Nb2AsTe2 (R-3m) by r2SCAN+rVV10 → average volume per atom 23.3 Å³/atom